Simulation summary

formula, symmetry, functional, remark, largest atomic moment [μB], magnetisation [T], lead of parallel spins over the best other order [meV per magnetic atom]
Gd2Si2O7, Fd-3m, DFT-r2SCAN, -, 6.76, 0.00, -5
PuV4O12, Pbcn, DFT-r2SCAN, the magnetic order is undecided, 3.59, 0.16, 0.0